First-principles data

We ran r2SCAN molecular dynamics on the recoil ejection of HfCl4 from the surface of m-HfO$_{2}$(001), bare and reconstructed, then with O replaced by 2 Cl at 5.7 per nm² (HfCl$_{4}$ with its shared ligands kicked outward normal to the surface, its Hf bonded to 1 surface O atoms and its Cl atoms making 2 bonds to surface Hf, Hf 1.98 Å under the uppermost atom, 1.06 nm², 0 K) (remark: not checked against measurements; may be off, as the trajectory didn't conserve energy well; the threshold for a recoil of one of its atoms alone could be quite different) and found that its minimum recoil energy for ejection is 3.70 eV and its recoil threshold in units of the frozen-atom removal energy is 0.89.
We ran HSE06 on r2SCAN geometries on an O atom (bonded to 2 In, 1 Ga and 1 Zn; 3.52 Å from the defect) at an O vacancy holding two H (charge 0; as two H on metals; the missing O was bonded to 1 In and 2 Ga; nearest metals Ga at 1.8 Å, In at 2.2 Å, Ga at 2.4 Å, Ga at 3.4 Å and Ga at 3.8 Å) in amorphous In-Ga-Zn-O (In:Ga:Zn = 2:3:1) (remark: such values missed their lab check; a learned potential made the glass) and found that its C_Q(¹⁷O) is -2.67 MHz.
When Os at an interstitial site in CoSi$_{2}$ (cobalt disilicide) (Fm$\bar{3}$m, #225) is calculated with optB86b-vdW on r2SCAN geometries (remark: not checked against measurements), the heat of solution of Os from bulk osmium is 0.52 eV.
We ran r2SCAN + one-dimensional multiphonon theory with HSE06 coupling on Mn on Ga's site next to interstitial H in wurtzite GaN (P63mc) (net spin 4 μB at charge +1 and 5 μB at charge 0) (remark: from an extrapolated curve; such values missed their lab check badly, and real capture can be far faster) and found that its direct non-radiative multiphonon capture cross-section for holes at room temperature, defect initially in charge state 0 is 7.9e-15 cm².
We ran r2SCAN on a defect pair of Sc incorporated on the Zr sublattice and F incorporated on the O sublattice in monoclinic zirconium oxide (P2$_{1}$/c, #14) (charge 0, on the O site with 3 Zr at 2.05 to 2.16 Å, atom: Sc with 6 O at 2.06 to 2.32 Å and 1 F at 2.18 Å, part of the defect) and found that its ground-state Bader charge of Sc is 2.13 e.
When near-interfacial oxygen vacancy in the Al$_{2}$SiO$_{5}$/GaN(0001) system (5.0 Å into amorphous Al$_{2}$SiO$_{5}$ from interface 1 (Ga face, (0001), of GaN against Al$_{2}$SiO$_{5}$), site bonded to 2 Al + 1 Si) is calculated with HISS (remark: one site in one model; a metastable level in HSE06; not converged with the cell's size; a lower structure may be missing; the same calculation in HSE06 missed its lab check), the thermodynamic charge-state transition energy (+2/+1) from the valence band top of GaN is 3.92 eV.
When the gas-phase proton-transfer reaction WCl$_{4}$F$_{2}$ + HF → WCl$_{3}$F$_{3}$ + HCl is calculated with PW6B95-D3(BJ)//ωB97X-D3(BJ) (remark: the same calculation in ωB97M-V missed its lab check on activation energies), the enthalpy of the singlet transition state relative to the separated reactants at 298 K is 65.5 kJ mol⁻¹.
When an ordered monolayer of the phosphonic acid C8H19O3P (R-PO(OH)2 → RPO3H* + ½ H2, R = octyl) on bare β-Mo2N(001) (3.69 molecules per nm², 2 per cell) is calculated with rev-vdW-DF2 (remark: this kind of calculation missed its lab check; r2SCAN+rVV10's magnetism here may be an artefact; such tilts were far too large; protons moved, so the layer isn't quite the equation's product), the mean tilt angle θ of the tails relative to the surface normal is 45.5 degrees.
When an N atom (in C6H18N3Sn; bonded to 2 C and Sn) of reacted Sn(NMe2)4 (split into C6H18N3Sn (on Al) and C2H6N (on Al)) on adsorbate-free Al(111) (at a coverage of 0.91/nm²) is calculated with PBEsol ΔSCF on r2SCAN+rVV10 geometries (remark: its lab check passed, but had no case like this; other products may be lower; the hole is probably overscreened in this small cell; a charge-transfer final state, so the main line may lie higher), the BE(N 1s) relative to the Fermi edge with single-line experimental calibration is 397.92 eV.
When P incorporated on the F sublattice in fluorite calcium difluoride is calculated with DD-RSH-CAM, the phosphorus displacement from the lattice site in the +2 charge state is 2.90 Å.
We ran ωB97M-V/C-PCM//B3LYP-D4 on HCl-induced Ga–O cleavage of Ga(OH)$_{2}$(H$_{2}$O)–OZn(OH)(H$_{2}$O)$_{2}$ in the aqueous phase (cluster representing an oxide of In, Ga, Zn or Sn, such as IGZO or ITO) (extra explicit H2O: 3, etchant: 1 mol/L, preassociated, pathway: metal binds incoming ligand first) (remark: this method missed its lab check; the metal has fewer neighbors than in many solids, so may react far more easily than its film; the metal may hold too few waters; ωB97M-V's barriers on metals are below measured ones; forms with a further bridge, which can be much lower, were left out) and found that its Gibbs free energy barrier at 25 °C (largest rise from the reactants or any preceding minimum) is 56.0 kJ mol⁻¹ and its per-bond log10 TST rate (rate in s⁻¹) for 1 M preassociated etchant at T = 25 °C is 3.0.
We ran harmonic transition-state theory on RPBE//rev-vdW-DF2 on the reaction SiHCl3* → SiHCl2* + Cl* on Si-terminated C54-TiSi2(111) precovered with 10.3 Cl per nm² (1.36 nm² cell) (remark: the surface itself rearranges; the layer rearranges into a lower form than its reference; the layer has a lower arrangement that the search missed; counts from the reactant's rearranged layer; the top may be too high, as its layer is in a higher form than the reactant's; may include a further rebuilding of the surface; the reactant is unbound in this method, so this means little) and found that its log10(k$_{1}$/s⁻¹), forward step, T = 200 °C is -23.2, its log10(k$_{1}$/s⁻¹), forward step, T = 300 °C is -17.2 and its log10(k$_{1}$/s⁻¹), forward step, T = 400 °C is -12.9.
When the F-43m GaP host with beryllium incorporated at 1.56% of the gallium lattice positions (3.9×10²⁰ cm⁻³) (periodically doped with neutral impurities, r2SCAN cell parameters from before doping, excluding SOC) is calculated with TASK on r2SCAN geometries (remark: not checked against measurements), the L-valley offset from the conduction band edge in the undoped material is 0.232 eV, the shift of the L-point conduction band valley relative to E$_{C}$ after doping is -0.002 eV, the E$_{c}$(Γ) − E$_{CBM}$ in the undoped host is 0.797 eV and the doping shift ΔE$_{Γ}$ − ΔE$_{c}$ of the CB valley at Γ relative to the band edge is -0.008 eV.
When the recoil ejection of F from the surface of initially bare cubic TaN(100), then modified (N replaced by 3 F: 2.6 per nm²) (topmost F, bonded to 1 surface Ta atom, initial velocity along the outward normal, 0.77 nm² supercell, T = 0 K) is calculated with PBEsol on r2SCAN geometries (remark: not checked against measurements), the frozen-geometry removal energy E$_{rem}$ of neutral F is 6.32 eV.
When Rh$_{2}$Si (Pnma, #62) (Co$_{2}$Si prototype, b < a < c setting, [010] tensile loading, other stresses relaxed to zero) is calculated with r2SCAN (remark: past the first instability in r2SCAN), the strain energy at 12.5% tensile strain is 107.4 meV/atom, the strain energy at 15% tensile strain is 143.9 meV/atom, the strain energy at 17.5% tensile strain is 182.6 meV/atom, the strain energy at 18.2% tensile strain is 193.3 meV/atom, the strain energy at 18.8% tensile strain is 202.3 meV/atom and the strain energy at 19.4% tensile strain is 211.9 meV/atom.
When the etch step (*Ge)GeF3 + *Ge-F → *Ge + *Ge + GeF4(g) (GeF4 leaving, with a neighbour's F; once the site has reacted with 2 F2) on Si0.5Ge0.5(100)-(2×1), with one F on each dimer atom (1.22 nm² cell) is calculated with HSE06-D3(BJ)//r2SCAN+rVV10 (remark: r2SCAN+rVV10 missed its lab check on barriers; a higher saddle may lie on the way; one random arrangement of the alloy; the saddle covers only a later part of the step; the saddle covers only part of the step), the transition-state energy relative to the adsorbed products is 0.51 eV.
We ran r2SCAN on (111) cleavage with Al replacing Cu atoms at the fracture plane in Cu (copper) (Fm$\bar{3}$m, #225) (18.09 Al atoms/nm² (1 per primitive in-plane cell), charge-neutral supercell, cleaved between atomic layers 2.06 Å apart) and found that its normal traction T$_{n}$ at rigid opening δ = 0.25 Å is 17.9 GPa, its normal traction T$_{n}$ at rigid opening δ = 0.45 Å is 20.8 GPa, its normal traction T$_{n}$ at rigid opening δ = 0.65 Å is 18.9 GPa, its normal traction T$_{n}$ at rigid opening δ = 0.9 Å is 14.1 GPa, its normal traction T$_{n}$ at rigid opening δ = 1.4 Å is 6.74 GPa and its normal traction T$_{n}$ at rigid opening δ = 2.2 Å is 2.51 GPa.
When the 36 Ga atoms in a-Ga-Zn-O (cation ratio Ga:Zn = 1:1) (pristine, quenched model 4) is calculated with r2SCAN (remark: such values missed their lab check; a learned potential made the glass), the average absolute nuclear quadrupole coupling constant C_Q of ⁷¹Ga across all sites is 15.8 MHz, the magnitude of the ⁷¹Ga quadrupole coupling constant C_Q averaged over the 28 atoms with 4 O nearest neighbors is 16.2 MHz and the magnitude of the ⁷¹Ga quadrupole coupling constant C_Q averaged over the 8 atoms with 5 O nearest neighbors is 14.5 MHz.
When the reaction AlCl3* → AlCl2* + Cl* on Al-terminated Al3Ti(110) precovered with 17.1 Al per nm² (1.4 nm² cell) is calculated with harmonic transition-state theory on r2SCAN+rVV10//rev-vdW-DF2 (remark: the same calculation in rev-vdW-DF2 missed its lab check on clean surfaces' barriers; the surface itself rearranges; may be too fast, as any rise to the separated fragments isn't counted), the log10(k$_{1}$/s⁻¹), forward step, T = 200 °C is 12.1, the log10(k$_{1}$/s⁻¹), forward step, T = 300 °C is 12.2 and the log10(k$_{1}$/s⁻¹), forward step, T = 400 °C is 12.3.
When an ordered monolayer of the alcohol C8H18O (R-OH → RO* + H*, R = octyl, H* on a surface anion) on clean h-La$_{2}$O$_{3}$(0001) surface (2.99 × 10¹⁴ molecules/cm², 2 per cell) is calculated with rev-vdW-DF2 (remark: this kind of calculation missed its lab check; such changes were mostly too negative; includes a rearrangement of the surface), the coating-induced vacuum level shift without band bending is -1.12 eV.
When a Ga atom (bonded to 4 O; 3.03 Å from the defect) at interstitial H (charge -1; as H on metal; nearest metals Ga at 1.6 Å, Ga at 2.7 Å, Zn at 2.8 Å, Zn at 3.0 Å and Ga at 3.0 Å) in a-Ga-Zn-O (cation ratio Ga:Zn = 2:1) is calculated with r2SCAN (remark: not checked against measurements; a learned potential made the glass; usually not the lowest form at this charge; includes a lasting rearrangement of the glass; without the cell's charged background, about 0.2 eV higher per unit of positive charge; with the core hole its sign may differ), the Ga 1s binding energy shift without final-state effects, relative to the Ga average in the defect-free film is -0.04 eV and the initial-state Ga 1s core-level shift (CLS) from the same atom's binding energy in the pristine structure is -0.03 eV.
When an N atom (bonded to 3 Si at 1.72 to 1.91 Å; 1.9 Å from the defect's centre; 5.0 Å into the amorphous Si3N4 from the other interface) at a Si dangling bond (backed by three N) (charge -1; 6.9 Å into the amorphous Si3N4 from the interface) in a stack of SiO$_{2}$/Si$_{3}$N$_{4}$ interface is calculated with r2SCAN ΔSCF on HSE06 geometries (remark: atoms' shifts narrowly missed their lab check; one small model of the interface), the ΔBE(N 1s) vs. the interior mean of defect-free amorphous Si$_{3}$N$_{4}$ is -1.18 eV.
When interstitial La in borosilicate glass at 4 B : 15 Si (most stable site in each amorphous cell, cell-averaged) is calculated with DD-PBE0 on r2SCAN geometries (remark: not checked against measurements; the glass is a bond-switching model), the triple donor level (3+/2+) above E$_{v}$ is 5.06 eV and the double donor level (2+/+) above E$_{v}$ is 5.07 eV.
We ran RPBE//r2SCAN+rVV10 on the reaction O-Hf(NEtMe)3* + H2O → O-Hf(NEtMe)2(OH)* + HNEtMe (co-reactant's ligand exchange; following O-H* + Hf(NEtMe)4 → O-Hf(NEtMe)3* + HNEtMe; the grafted Hf is bonded to two O of the surface) on amorphous InGaZnO4 with 6.9 OH per nm² (1.16 nm² cell) (remark: r2SCAN+rVV10 missed its lab check on barriers; one patch of a glass that a learned potential made; the reference surface relaxed to a lower form) and found that its E$_{a}$ (relative to the adsorbed state) is 0.53 eV, its E$_{TS}$ − E(separated reactants) is 0.23 eV, its energy barrier of the reverse surface reaction, from adsorbed products is 0.95 eV and its overall energy barrier including desorption (largest rise from any state to a later one) is 0.53 eV.